With GGA-PBEsol, we obtain for a substitutional indium impurity at the gallium site in monoclinic Ga2O3 (octahedral Ga site, neutral charge state) an In–O distance (5th to 6th nearest O atoms) of 2.20 Å and an In–O stretching force constant for the 5th to 6th nearest O atoms of 4.3 eV/Å².
Calculations on a substitutional indium impurity at the hafnium site in baddeleyite-type HfO2 (net charge -1 e) with r²SCAN yield an interatomic distance r(In–O) to the 4th closest O atom of 2.22 Å, a spring constant along the line from indium to the 4th closest oxygen atom of 3.2 eV/Å², an interatomic distance r(In–O) to the 5th closest O atom of 2.26 Å, a spring constant along the line from indium to the 5th closest oxygen atom of 2.3 eV/Å², an interatomic distance r(In–O) to the 6th closest O atom of 2.27 Å and a spring constant along the line from indium to the 6th closest oxygen atom of 1.6 eV/Å².
Calculations on ZnInGaO4 (R3m) (ordered model) with HSE yield an In–O interatomic distance (6 closest O neighbours) of 2.19 Å and a spring constant along the In–O axis for each of the 6 nearest O atoms of 4.1 eV/Å².